r2SCAN run on NiAs-type cobalt monoantimonide in P6₃/mmc finished: per-atom electron population of the occupied Co(3d) states = 8.0, mean energy of the filled cobalt 3d states measured from the Fermi level = -1.75 eV, per-atom electron population of the occupied Sb(5s) states = 1.7, mean energy of the filled antimony 5s states measured from the Fermi level = -9.93 eV, per-atom electron population of the occupied Sb(5p) states = 3.4, mean energy of the filled antimony 5p states measured from the Fermi level = -3.93 eV
r2SCAN run on TlCoUS₃ in Cmcm finished: transport spin polarisation = 100 %
r²SCAN+rVV10 run on cubic MoF6 in Im-3m finished: per-atom electron population of the occupied Mo(4d) states = 2.9, molybdenum 4d band centre (filled states only, valence band top at zero) = -3.36 eV, per-atom electron population of the occupied F(2p) states = 5.4, fluorine 2p band centre (filled states only, valence band top at zero) = -1.22 eV
r2SCAN run on Zr₂InS in R3m finished: mean Bader effective charge Q_B of Zr = 1.31 e, mean Bader effective charge Q_B of In = -0.89 e, mean Bader effective charge Q_B of S = -1.72 e